First-principles data

the reaction Ir(CH2CHCHCH2)(Cp)* → Ir(CH2CHCHCH2)* + (Cp)* on Ir(211) precovered with 5.5 H per nm², 1.82 nm² cell by rev-vdW-DF2 (remark: the barrier may be far too high, as the path may not begin at the reactant's lowest pose; DFT didn't follow the whole path) -> breaking Ir-C bond distance at the TS 2.13 Å, rigid-slab imaginary frequency at the first-order saddle point, given as a positive number 98 cm-1, net charge on the adsorbate at the saddle point (Bader partitioning) -0.10 e, ZPE difference between transition state and initial state -0.14 eV